Within ωB97M-V//r²SCAN+rVV10, the reaction Zn(CF3COO)2* → Zn vacancy + Zn(CF3COO)2(g) at a top Zn atom (originally bonded to 4 F and 1 O) on fluorinated wurtzite ZnO (10-10) surface with an F coverage of 11.9 nm⁻² (in-plane supercell area: 1.34 nm2) (remark: not checked against measurements; the surface is metastable, as it has a lower form) is found to have a desorption energy of the etch product of 3.54 eV. A Co atom occupying a Hf lattice site (Co(Hf)) in baddeleyite-type hafnium oxide (μ_tot(q = +1) = 4 μB, μ_tot(q = 0) = 5 μB, q = +1 in a metastable atomic configuration) was studied in HSE06 (remark: the same atoms are lower as another defect; may be a broken-symmetry spin state; the host itself traps this carrier about as well), where its transition level above valence band (+1/0) equals 0.30 eV and its transition level below conduction band (+1/0) equals 5.42 eV. Interstitial W in zinc-blende InAs (F-43m) was studied in DD-RSH-CAM (remark: this charge state isn't settled), where its distance from the W atom to its nearest neighbour, As (charge +3) equals 2.53 Å and its distance from the W atom to its nearest neighbour, As (charge +1) equals 2.59 Å. Within r²SCAN on r²SCAN+rVV10 geometries, one HCl molecule in BPSG with an atomic ratio B:P:Si = 3:2:14 (modeled as Si28B6P4O75) (remark: not checked against measurements; the glass is a bond-switching model; for the intact gas, which may also react with the glass; in some cells the gas reacts beyond the saddle, or the top is approximate, as no saddle converged) is found to have a barrier to permeation (highest point of the easiest path through the glass, relative to the free gas, median over 5 cells) of 1.23 eV and a barrier to diffusion (highest point of the easiest path through the glass, relative to the lowest site, median over 5 cells) of 1.53 eV. Within r²SCAN+rVV10, a substrate-free Hf0.5Zr0.5O2 film with a thickness of 8 cation layers, cut parallel to the (011) plane of the polar Pca21 crystal (polar axis c, Hf and Zr in alternate planes, with 1 × (O replaced by N on the positive face and H⁺ added on the negative face) per 37 Å² cell) (remark: not checked against measurements; rough, as the bare film leaves this phase) is found to have an energy change from the bare film (per pair of charges put on the faces, taking up NH3 and giving off H2O, negative if favorable) of 2.074 eV. Within r2SCAN, Mg on In's site in ZnInGaO4 (R3m) (ordered model, charge -1) is found to have a distance from Mg to O (the 3 nearest O) of 2.14 Å, a stretching force constant between Mg and O (the 3 nearest O) of 1.0 eV/Å², a distance from Mg to O (the 4th to 6th nearest O) of 2.16 Å and a stretching force constant between Mg and O (the 4th to 6th nearest O) of 0.8 eV/Å². OBO adsorbed on Mo(110) was studied in rev-vdW-DF2, where its net Bader charge on the adsorbate equals -1.24 e, its work function change on adsorption (one adsorbate per 1.12 nm²) equals 0.13 eV and its highest harmonic wavenumber of the adsorbate equals 1428 cm-1. an isolated neutral Nb–Ag atom pair (lowest electronic state identified) was studied in scalar-relativistic r²SCAN, where its highest occupied orbital energy (2.2 Å apart) equals -3.84 eV and its highest occupied orbital energy (2.4 Å apart) equals -3.85 eV. Within PBE0-D3(BJ)/SMD//B3LYP-D4, the aqueous cleavage of the Si-N bond of Si(NHSiH3)2F-NHSiH3 (a cluster model of silicon nitride) by H2PO4⁻ (3 further explicit waters, etchant at 1 mol/L, associative path) (remark: this method missed its lab check) is found to have a Gibbs energy of the reactant complex relative to the separated reactants (25 °C) of 14.8 kJ/mol, a Gibbs energy of the first transition state relative to the separated reactants (Si-O forms, 25 °C) of 39.1 kJ/mol, a Gibbs energy of the first intermediate relative to the separated reactants (adduct, 25 °C) of 19.5 kJ/mol, a Gibbs energy of the second transition state relative to the separated reactants (H transfer, 25 °C) of 27.5 kJ/mol, a Gibbs energy of the second intermediate relative to the separated reactants (adduct, 25 °C) of 4.2 kJ/mol and a Gibbs energy of the third transition state relative to the separated reactants (Si-N breaks, 25 °C) of 7.1 kJ/mol. An In atom (neighbours O at 2.12, 2.14, 2.15, 2.19 and 2.35 Å; H at 1.75 Å; nearest metal Ga at 2.97 Å; 1.75 Å from the defect) at interstitial H (charge -1; as H on metal; nearest metals In at 1.8 Å, In at 1.9 Å, Ga at 2.8 Å, In at 3.4 Å and Ga at 3.5 Å) in amorphous In-Ga-Zn oxide (In:Ga:Zn = 2:1:1) was studied in LAK on r²SCAN geometries (remark: such values missed their lab check, which had only other elements; a learned potential made the glass; usually not the lowest form at this charge), where its quadrupole coupling C_Q of ¹¹⁵In equals -219 MHz and its field-gradient asymmetry η equals 0.33. polar orthorhombic (Pca21) Hf0.5Zr0.5O2 with Te on 12.5% of the cation sites (stress-free, one quasi-random Hf14Zr14Te4O64 cell, single domain, axis 1 the long one and 3 along the polarization as counted from fluorite) was studied in LDA (remark: not checked against measurements), where its piezoelectric constant d31 equals -2.3 pm/V, its piezoelectric constant d32 equals -1.7 pm/V, its piezoelectric constant d15 equals -3.3 pm/V and its piezoelectric constant d24 equals 6.8 pm/V. Within ωB97M-V/SMD//B3LYP-D4 with 12 explicit outer waters, the deprotonation of [ReO2(O2)(OH)(H2O)] in water to give [ReO3(O2)]⁻, H2O and H⁺ (ligand, in any protonation state: peroxide) (remark: this method missed its lab check; the method's mean absolute error on like measurements is 1.6 log units; a species may have a lower form; a species often fell apart among outer waters) is found to have a pKa at 25 °C of -2.2 and a standard Gibbs energy of reaction at 25 °C of -12.7 kJ/mol. A Ga atom (bonded to 4 O; 3.76 Å from the defect) at an O vacancy holding one H (charge -1; as H on metal; the missing O was bonded to 2 Ga and 1 Zn; nearest metals Ga at 1.6 Å, Ga at 1.7 Å, Zn at 2.1 Å, Zn at 2.6 Å and Zn at 3.5 Å) in non-crystalline Ga-Zn oxide of metal composition Ga:Zn = 1:2 was studied in r2SCAN (remark: not checked against measurements; a learned potential made the glass; metals trap two of the electrons, and in HSE06 such forms are almost never as stable as charge +1; without the cell's charged background, about 0.2 eV higher per unit of positive charge; with the core hole its sign may differ), where its initial-state Ga 1s binding-energy shift (relative to its element's mean in the defect-free film) equals 0.24 eV and its initial-state Ga 1s binding-energy shift (relative to the same atom without the defect) equals 0.03 eV. Within r²SCAN+rVV10, polar orthorhombic (Pca21) ZrO2 with Ge on 6.25% of the cation sites (clamped to the polar phase's (111) plane at +2% biaxial strain, in its own lowest orientation, one quasi-random Zr30Ge2O64 cell) (remark: not checked against measurements; the best-oriented polar phase is strongly distorted) is found to have a shortest edge of the pseudocubic cell of 5.074 Å, a middle edge of the pseudocubic cell of 5.088 Å and a longest edge of the pseudocubic cell of 5.346 Å. An In atom (bonded to 6 O at 2.08 to 2.39 Å) in amorphous phase of In-Ga-Zn-O with 10:1:1 cation stoichiometry (non-defective cell, melt-quench realization 4) was studied in LAK on r²SCAN geometries (remark: such values missed their lab check, which had only other elements; a learned potential made the glass), where its quadrupole coupling C_Q of ¹¹⁵In equals 274 MHz. Within r2SCAN, a S atom occupying a N lattice site (S(N)) in beta-silicon nitride (on N bonded to 3 Si at 1.73 Å on average, magnetization 0 μB per cell at charge +1 and 1 μB per cell at charge 0) (remark: one charge is never the lowest (negative U); such values missed their lab check) is found to have a relaxation energy (charge +1, from the geometry of charge 0) of 2.65 eV.